First-principles data

[HSE06] rock-salt silver monobromide in Fm-3m: calculated minimum direct band gap = 3.78 eV, calculated band gap in the presence of spin-orbit coupling = 1.95 eV [lab value: band gap = 2.68 eV; AgBr (phase not stated): smallest direct gap = 4.44 eV (4.2 K, exciton peak plus binding energy, optical absorption)]
[r²SCAN shifted to the HSE06 gap] Pr3GeO9P in P21/c: principal refractive index at 589 nm (axis close to the bc-plane normal) = 1.85, index of refraction for b-polarized light (589 nm) = 1.87, index of refraction at 589 nm for light polarized 7° from the c-axis = 1.87
[r²SCAN+rVV10] C6H14Mo2N2O8S4Zn in P21: avg. Bader vol. (N) = 11.6 Å^3, avg. Bader vol. (H) = 3.9 Å^3, avg. Bader vol. (Zn) = 11.2 Å^3, avg. Bader vol. (Mo) = 11.5 Å^3, avg. Bader vol. (C) = 6.9 Å^3, avg. Bader vol. (O) = 16.0 Å^3
[r²SCAN] Ta4BAs in P4/mcc: E_f = -0.49 eV atom⁻¹
[r²SCAN shifted to the HSE06 gap] Ruddlesden–Popper Ti3La2K2O10: real part of the refractive index at 589 nm with the electric field perpendicular to c = 2.14, real part of the refractive index for E ∥ c at 589 nm = 2.19
[r²SCAN] W5Si3 in I4/mcm: CIELAB lightness = 77, CIELAB a* = 4, CIELAB b* = 2, C*_ab = 5
[r²SCAN + spin-orbit coupling] AuLaTeS in Pbcm: hole-band spin splitting = 0.00 meV, valence-band spin-splitting strength α_v = 0.00 eV Å, spin-orbit-induced spin splitting in the conduction band = 0.00 meV, spin-splitting coefficient α_CB = 0.00 eV Å
[r²SCAN] BaLaON in Pmc21: first-neighbor distance r(La–N) = 2.37 Å, first-neighbor distance r(La–O) = 2.38 Å, first-neighbor distance r(Ba–O) = 2.61 Å
[r²SCAN] Np3KO9 in Pm: valence-band effective DOS at room temperature = 2.1e+20 cm^-3, valence-band separation E_v1 − E_v2 within the VBM spin channel = 0.69 eV, energy separation between the spin-up and spin-down valence-band maxima = 1.28 eV
[r²SCAN] Zn2Au3Ag2 in Immm: ε″ (interband, 3 eV) = 7.5, ε″ (interband, 5 eV) = 4.0
[r²SCAN] Y6Ir2O in P21/c: B_0 = 76 GPa
[r²SCAN] Ca2AlSi in Amm2: Ca 3d PDOS at E_F (states/eV/Ca atom) = 0.26, Al 3p PDOS at E_F (states/eV/Al atom) = 0.38, Si 3p PDOS at E_F (states/eV/Si atom) = 0.20
[r²SCAN+U] CrO5P in Pnma: valence-band separation E_v1 − E_v2 within the VBM spin channel = 0.01 eV
[HSE06] Zr3PdS6 in R-3: calculated band gap = 0.00 eV
[r²SCAN] Cu2YAs2O4Se2 in C2/m: Y 4d PDOS at E_F (states/eV/Y atom) = 0.005, Cu 3d PDOS at E_F (states/eV/Cu atom) = 0.46, As 4s PDOS at E_F (states/eV/As atom) = 0.014, As 4p PDOS at E_F (states/eV/As atom) = 0.042, O 2p PDOS at E_F (states/eV/O atom) = 0.017, Se 4p PDOS at E_F (states/eV/Se atom) = 0.68
[r²SCAN] AlGa3Ca3 in C2/m: average partial charge on calcium by Bader partitioning = 1.34 e, average partial charge on gallium by Bader partitioning = -1.50 e, average partial charge on aluminum by Bader partitioning = 0.49 e